Computed values

Compound & Case & Theory & Remark & Result \\
\hline
amorphous Si3N4 with 4.3 NH2 and 4.3 NH per nm² & bis(ethylcyclopentadienyl)ruthenium adsorbed on a full inhibitor layer of acetylacetone (enol) (bound by Hacac + NH2* → C5H7O2* + NH3; 3.4 per nm²), 1.16 nm² cell & transition-state theory on HSE06-D3(BJ)//r2SCAN+rVV10 & not checked against measurements; one patch of a glass that a learned potential made; the slab has a lower form; with estimated vibrations & Arrhenius E$_a$ for molecular desorption at 250 °C 0.65 eV; log10 of the first-order rate constant for molecular desorption in s⁻¹ at 150 °C 10.5; log10 of the first-order rate constant for molecular desorption in s⁻¹ at 250 °C 12.0; log10 of the first-order rate constant for molecular desorption in s⁻¹ at 350 °C 13.0 \\
non-crystalline HfO$_2$ with 6.7 surface OH groups per square nanometer & tricarbonyl(trimethylenemethane)ruthenium adsorbed on a full inhibitor layer of 3-hexyne (bound by hexyne + H* → C6H11*; 2.5 per nm²), 1.19 nm² periodic slab model & transition-state theory on r2SCAN+rVV10 & not checked against measurements; one patch of a glass that a learned potential made; with estimated vibrations & Arrhenius E$_a$ for molecular desorption at 250 °C 0.50 eV; log10 of the desorption prefactor of the molecularly adsorbed species in s⁻¹ at 250 °C 17.6; log10 of the first-order rate constant for molecular desorption in s⁻¹ at 150 °C 11.5; log10 of the first-order rate constant for molecular desorption in s⁻¹ at 250 °C 12.7 \\
clean W(110) & HfCl4 adsorbed on a full inhibitor layer of (dimethylamino)trimethylsilane (bound by SiMe3(NMe2) → SiC5H14N* + ½ H2; 2.0 per nm²), less one molecule per cell,, 1.48 nm² periodic slab model & transition-state theory on r2SCAN+rVV10 & not checked against measurements; with estimated vibrations & Arrhenius E$_a$ for molecular desorption at 250 °C 3.60 eV; log10 of the desorption prefactor of the molecularly adsorbed species in s⁻¹ at 250 °C 18.3; log10 of the first-order rate constant for molecular desorption in s⁻¹ at 150 °C -24.6; log10 of the first-order rate constant for molecular desorption in s⁻¹ at 250 °C -16.3; log10 of the first-order rate constant for molecular desorption in s⁻¹ at 350 °C -10.8 \\
non-crystalline Al$_2$O$_3$ with 7.2 surface OH groups per square nanometer & bis(tert-butylimido)bis(dimethylamido)molybdenum adsorbed on a full inhibitor layer of ethanol (bound by EtOH + OH* → C2H5O* + H2O; 5.4 per nm²), less one molecule per cell,, 1.11 nm² periodic slab model & transition-state theory on ωB97M-V//r2SCAN+rVV10 & not checked against measurements; crowded by its periodic images; one patch of a glass that a learned potential made; the slab has a lower form; with estimated vibrations & Arrhenius E$_a$ for molecular desorption at 250 °C 1.06 eV; log10 of the first-order rate constant for molecular desorption in s⁻¹ at 150 °C 7.1; log10 of the first-order rate constant for molecular desorption in s⁻¹ at 250 °C 9.5; log10 of the first-order rate constant for molecular desorption in s⁻¹ at 350 °C 11.1 \\
non-crystalline SiO$_2$ with 4.1 surface OH groups per square nanometer & bis(cyclopentadienyl)cobalt adsorbed on a full inhibitor layer of (dimethylamino)trimethylsilane (bound by SiMe3(NMe2) + H* → SiC3H9* + C2H7N; 2.8 per nm²), less one molecule per cell,, 1.45 nm² periodic slab model & transition-state theory on optB88-vdW//r2SCAN+rVV10 & not checked against measurements; one patch of a glass that a learned potential made; the slab has a lower form; with estimated vibrations & Arrhenius E$_a$ for molecular desorption at 250 °C 0.82 eV; log10 of the first-order rate constant for molecular desorption in s⁻¹ at 150 °C 6.3; log10 of the first-order rate constant for molecular desorption in s⁻¹ at 250 °C 8.2; log10 of the first-order rate constant for molecular desorption in s⁻¹ at 350 °C 9.5 \\
clean Co(0001) & bis(cyclopentadienyl)cobalt adsorbed, 0.84 nm² periodic slab model & transition-state theory on r2SCAN+rVV10 & crowded by its periodic images; the adsorbed molecule has a nearly broken bond & Arrhenius E$_a$ for molecular desorption at 250 °C 1.91 eV; log10 of the desorption prefactor of the molecularly adsorbed species in s⁻¹ at 250 °C 18.2; log10 of the first-order rate constant for molecular desorption in s⁻¹ at 150 °C -4.5; log10 of the first-order rate constant for molecular desorption in s⁻¹ at 250 °C -0.1; log10 of the first-order rate constant for molecular desorption in s⁻¹ at 350 °C 2.8; log10 of the first-order rate constant for molecular desorption in s⁻¹ at 450 °C 4.9 \\
bare Ru(0001) & tetrakis(dimethylamido)hafnium adsorbed on a full inhibitor layer of 1,2,4-triazole (bound by triazole → C2H3N3*; 3.8 per nm²), 1.57 nm² cell & transition-state theory on r2SCAN+rVV10 & not checked against measurements; with estimated vibrations & Arrhenius E$_a$ for molecular desorption at 250 °C 0.82 eV; log10 of the desorption prefactor of the molecularly adsorbed species in s⁻¹ at 250 °C 19.1; log10 of the first-order rate constant for molecular desorption in s⁻¹ at 150 °C 9.2; log10 of the first-order rate constant for molecular desorption in s⁻¹ at 250 °C 11.1; log10 of the first-order rate constant for molecular desorption in s⁻¹ at 350 °C 12.4 \\
non-crystalline Ta$_2$O$_5$ with 4.7 surface OH groups per square nanometer & methoxo(methyl)bis(methylcyclopentadienyl)hafnium adsorbed, 1.27 nm² periodic slab model & transition-state theory on HSE06-D3(BJ)//r2SCAN+rVV10 & not checked against measurements; one patch of a glass that a learned potential made; the adsorbed molecule has a nearly broken bond; the slab has a lower form & Arrhenius E$_a$ for molecular desorption at 250 °C 1.96 eV; log10 of the first-order rate constant for molecular desorption in s⁻¹ at 150 °C -1.6; log10 of the first-order rate constant for molecular desorption in s⁻¹ at 250 °C 2.9; log10 of the first-order rate constant for molecular desorption in s⁻¹ at 350 °C 5.9; log10 of the first-order rate constant for molecular desorption in s⁻¹ at 450 °C 8.1 \\
TiN (100), bare & MoCl5 adsorbed on a full inhibitor layer of ethanol (bound by EtOH → C2H5O* + ½ H2; 6.7 per nm²), 1.78 nm² periodic slab model & transition-state theory on rev-vdW-DF2//r2SCAN+rVV10 & not checked against measurements; each molecule is taken to wait as the bound ion; the adsorbed precursor is ionized, so this holds only at about one per cell; with estimated vibrations & Arrhenius E$_a$ for molecular desorption at 400 °C 1.08 eV; log10 of the first-order rate constant for molecular desorption in s⁻¹ at 250 °C 6.4; log10 of the first-order rate constant for molecular desorption in s⁻¹ at 400 °C 8.7; log10 of the first-order rate constant for molecular desorption in s⁻¹ at 550 °C 10.2 \\
clean Mo(110) & Mo(CO)6 adsorbed on a full inhibitor layer of benzenethiol (bound by PhSH → C6H5* + S* + ½ H2; 2.0 per nm²), less one molecule per cell,, 1.54 nm² periodic slab model & transition-state theory on rev-vdW-DF2//r2SCAN+rVV10 & not checked against measurements; the adsorbed molecule has taken so much charge that it has all but reacted; with estimated vibrations & Arrhenius E$_a$ for molecular desorption at 250 °C 4.62 eV; log10 of the first-order rate constant for molecular desorption in s⁻¹ at 150 °C -34.6; log10 of the first-order rate constant for molecular desorption in s⁻¹ at 250 °C -24.0; log10 of the first-order rate constant for molecular desorption in s⁻¹ at 350 °C -16.9 \\
La$_2$O$_3$(0001) (hexagonal, hydroxylated, 10.0 OH/nm²) & HfCl4 adsorbed, 1.20 nm² periodic slab model & transition-state theory on r2SCAN+rVV10 & not checked against measurements; includes a rearrangement of the surface; the slab has a lower form; the surface has many forms, and lower ones may exist & Arrhenius E$_a$ for molecular desorption at 250 °C 3.82 eV; log10 of the desorption prefactor of the molecularly adsorbed species in s⁻¹ at 250 °C 19.0; log10 of the first-order rate constant for molecular desorption in s⁻¹ at 150 °C -26.5; log10 of the first-order rate constant for molecular desorption in s⁻¹ at 250 °C -17.8; log10 of the first-order rate constant for molecular desorption in s⁻¹ at 350 °C -11.9; log10 of the first-order rate constant for molecular desorption in s⁻¹ at 450 °C -7.7 \\
hydroxylated monoclinic ZrO2(-111), with 4.5 bridging OH per nm² & tricarbonyl(trimethylenemethane)ruthenium adsorbed on a full inhibitor layer of butanal (bound by butanal + H* → C4H9O*; 3.0 per nm²), 1.33 nm² cell & transition-state theory on r2SCAN+rVV10 & not checked against measurements; with estimated vibrations & Arrhenius E$_a$ for molecular desorption at 250 °C 0.48 eV; log10 of the desorption prefactor of the molecularly adsorbed species in s⁻¹ at 250 °C 17.6; log10 of the first-order rate constant for molecular desorption in s⁻¹ at 150 °C 11.8; log10 of the first-order rate constant for molecular desorption in s⁻¹ at 250 °C 12.9 \\